Computed values

r²SCAN+rVV10 predicts that HfO2 (polar orthorhombic Pca2₁) doped with Lu on 12.5% of the cation sublattice and charge-balanced by vacancies on 3.12% of O sites (fully relaxed Hf28Lu4O62 supercell, one special quasi-random structure) has a mean atomic charge of Lu from Bader analysis of 2.22 e, a mean atomic charge of Hf from Bader analysis of 2.72 e and a mean atomic charge of O from Bader analysis of -1.37 e.

r²SCAN+rVV10 predicts that polar orthorhombic (Pca21) ZrO2 with Lu on 6.25% of the cation sites and compensating vacancies on 1.56% of the O sites ((001) film at +2% biaxial strain, one quasi-random Zr30Lu2O63 cell) has a mean atomic charge of Lu from Bader analysis of 2.21 e, a mean atomic charge of Zr from Bader analysis of 2.69 e and a mean atomic charge of O from Bader analysis of -1.35 e.

r²SCAN+rVV10 predicts that Hf0.5Zr0.5O2 with the monoclinic P21/c structure, Lu acceptors on 12.5% of the cation sublattice, O-site vacancies (3.12%) providing charge compensation (fully relaxed Hf14Zr14Lu4O62 supercell, one special quasi-random structure) has a mean atomic charge of Lu from Bader analysis of 2.21 e, a mean atomic charge of Hf from Bader analysis of 2.71 e, a mean atomic charge of Zr from Bader analysis of 2.67 e and a mean atomic charge of O from Bader analysis of -1.36 e.

r²SCAN+rVV10 predicts that Lu/Ta co-doped tetragonal HfO2 (P42/nmc) with 3.12% Lu and 3.12% Ta on the cation sites (fully relaxed Hf30LuTaO64 supercell, one special quasi-random structure) has a mean atomic charge of Lu from Bader analysis of 2.23 e, a mean atomic charge of Hf from Bader analysis of 2.74 e, a mean atomic charge of Ta from Bader analysis of 3.01 e and a mean atomic charge of O from Bader analysis of -1.37 e.

r²SCAN+rVV10 gives HfO2 (polar orthorhombic, No. 29) doped with Lu and Nb on 3.12% and 3.12% of the cation sites respectively (fully relaxed Hf30LuNbO64 supercell, one special quasi-random structure) a mean atomic charge of Lu from Bader analysis of 2.22 e, a mean atomic charge of Hf from Bader analysis of 2.73 e, a mean atomic charge of Nb from Bader analysis of 2.88 e and a mean atomic charge of O from Bader analysis of -1.36 e.